Calculated properties

formula & symmetry & system & theory & remark & isotropic part of the nitrogen-14 hyperfine tensor [MHz] & ¹⁴N anisotropic hyperfine constant b (A∥ = a + 2b) [MHz] \\
\hline
wurtzite AlN & P63mc & Ge on Al's site next to Zn on Al's site, charge -1, spin 1/2, about C1 symmetry, nucleus: N with 3 Al at 1.87 to 1.89 Å and 1 Ge at 1.99 Å, 1.99 Å from the atom with the most spin & r²SCAN on HSE06 geometries & this charge is never the stable one; in a test radical the isotropic part was over 25% off the all-electron value & 79.4 & 6.64 \\
wurtzite GaN & P6$_3$mc & Hg-for-Ga substitution, charge 0, spin 1/2, about Cs symmetry, nucleus: N with 3 Ga at 1.90 to 1.92 Å and 1 Hg at 2.18 Å, 3.59 Å from the atom with the most spin, mean of 2 alike & r²SCAN on HSE06 geometries & in a test radical the isotropic part was over 25% off the all-electron value & 3.00 & 3.12 \\